Simulation summary

Sr5Mn5O13 [P4/m, No. 83] | HSE06 | theoretical band gap: 1.98 eV
Ag16Ge7RuO24(1-11) surface [P1, No. 1] | r²SCAN | surface energy σ: 0.69 J m-2